With GGA-PBEsol, we obtain for Nb3Ru4Cu [I4/mmm] (-1.2% biaxial strain in the (001) plane) (remark: without LO-TO splitting) a highest phonon wavenumber at q = 0 (without LO–TO splitting) of 270 1/cm.
Calculations on Pb3CdSe2STe [Cm, no. 8] with r²SCAN yield a Pb-site bond length averaged over the 4 nearest neighbours of 3.014 Å.
Calculations on LiTe [P-1, no. 2] with AFQMC yield a cohesive energy of 2.854 eV per atom.
Calculations on HfSr2O4 [Pbam, no. 55] ((001) plane strained biaxially by -3%) with HSE yield an average volume per atom of 14 Å^3/atom.
With GGA-PBEsol, we obtain for PdCa5 [P-62m, no. 189] (remark: without LO-TO splitting) a highest phonon wavenumber at q = 0 (without LO–TO splitting) of 209 1/cm.
Calculations on ordered K0.5Rb0.5MgBi [P4mm, no. 99] with LDA yield a hole effective mass (harmonic mean over directions) of 0.402 mₑ.
With r2SCAN+SOC, we obtain for ordered Nb2Mo0.5W0.5CN2 [Cm, no. 8] a DOS within ~0.4 eV of E_F of 0.177 states/eV per atom and an alloy formation enthalpy from the Amm2 parent compounds Nb2WCN2 and Nb2MoCN2 of -0.737 meV per atom.
With HSE, we obtain for Fr2Ga2Sb2O [C2/m] a ρ_calc of 6.226 g/cm3, an average nearest-neighbour interatomic distance of 2.563 Å, a unit cell dimension a of 12.97 Å, a unit-cell parameter b of 4.456 Å, a cell parameter along the c axis of 9.084 Å and a β (conventional cell) of 120.9 deg.
Calculations on CuHf2As3 [P-4m2] with HSE yield an E_f of -0.8 eV per atom.
With r2SCAN+SOC, we obtain for TiNbPt6 [P4/mmm] a DOS within ~0.2 eV of E_F of 1.033 states/eV per atom.
With r2SCANh, we obtain for Hg3ZnSe4 [R3m] a computed band gap of 0.2 eV.
With GGA-PBEsol, we obtain for Ta8ZrNb [P-1] a DOS within ~0.4 eV of E_F of 1.400 states/eV per atom, a G_VRH of 50.76 GPa, an aggregate Young's modulus Y (VRH) of 139.6 GPa, a highest Gamma-point phonon wavenumber of the calculated cell of 174.4 1/cm, an alloy formation enthalpy from the I4/m parent compounds Ta4Nb and Ta4Zr of 12.23 meV per atom and a Poisson's ratio (Hill) of 0.375.
Calculations on MoW3S7O [Pm, no. 6] with PET-OMAD-S+D3(BJ) (machine-learned potential) yield a bulk modulus of 82 GPa.
With vdW-DF2, we obtain for ordered In0.5Al0.25Ga0.25Te [C2, no. 5] (remark: without LO-TO splitting) a highest phonon wavenumber at q = 0 (without LO–TO splitting) of 283 1/cm.
Calculations on Ag2Ba2SeTeF2 [P4mm, no. 99] ((100) plane strained biaxially by +1.5%) with r²SCAN yield a computed E_g^dir of 1.664 eV.
Calculations on Ga4Ca [I4/mmm, no. 139] (using the BaGa4 cell parameters) with LDA yield a DOS within ~0.2 eV of E_F of 0.284 states/eV per atom.
With SevenNet-0 (machine-learned potential), we obtain for ordered Mg0.5Cd0.5O [R-3m, no. 166] an E_f of -1.8 eV per atom.
Calculations on Li2SiS3 [Cc, no. 9] with GGA-PBEsol (remark: doubtful) yield a hole effective mass (harmonic mean over directions) of 1.965 mₑ.
Calculations on AgSn2Te3 [Immm] (+1% uniaxial strain along [010]) with HSE yield an average volume per atom of 29 Å^3/atom.
Calculations on Ga2Al3N5 [Imm2] with r²SCAN (remark: without LO-TO splitting) yield a highest phonon wavenumber at q = 0 (without LO–TO splitting) of 785 1/cm.
Calculations on molybdite (MoO3) with rVV10 (remark: without LO-TO splitting) yield a highest phonon wavenumber at q = 0 (without LO–TO splitting) of 1004 1/cm. In the lab, MoO3 (Pnma) shows a highest zone-centre phonon of 996 cm⁻¹ (298 K, b_u Mo-O1 stretch, infrared spectroscopy).
Calculations on AlGe [Cm] with PET-MAD-S 1.6 (machine-learned potential) yield an average volume per atom of 21 Å^3/atom.
Calculations on SnHfS2Se2 [Cm, no. 8] with HSE06+D3(BJ) yield a computed band gap of 0.4 eV.
Calculations on Mg3PCl3 [Pm-3m] with BEEF-vdW yield a bulk modulus of 52 GPa.
Calculations on Zn4LaCa [F-43m, no. 216] with GGA-PBEsol yield an electron-phonon resistivity at 300 K of 29 μΩ cm.
Calculations on ordered Ba0.5Ca0.5AgAs0.5P0.5 [C2/m, no. 12] with evGW0@r2SCAN yield a computed E_g^dir of 0.310 eV.
With GGA-PBEsol, we obtain for Ag7Ir [Fm-3m, no. 225] (+3% (001) biaxial strain, out-of-plane dimension fixed) a DOS within ~0.2 eV of E_F of 0.416 states/eV per atom, a strain energy of 24.73 meV per atom and a mean in-plane stress (negative in compression) of 7.457 GPa.
With HSE, we obtain for RhAsTe [P213, no. 198] a computed band gap of 1.0 eV.
With GGA-PBEsol, we obtain for SnCdSe [P3m1, no. 156] an elastic-constant Debye temperature T_D of 190.3 K.
With MACE-MPA-0 (machine-learned potential), we obtain for AlRu4Ti5 [P4/mmm, no. 123] an elastic stiffness c44 of 79.04 GPa, a Poisson's ratio (Hill) of 0.316, a v_L (polycrystal) of 6.181 km s⁻¹, a transverse wave speed c_T in a polycrystalline solid of 3.205 km s⁻¹ and an elastic-constant Debye temperature T_D of 434.4 K.
With r²SCAN, we obtain for SnGa4Sb2Se [I-42m, no. 121] (remark: doubtful: the gap is so narrow that the bands may be inverted) an electron effective mass m* of 0.02 mₑ.
With HSE, we obtain for SiGe3C4 [Pm] an average volume per atom of 15 Å^3/atom.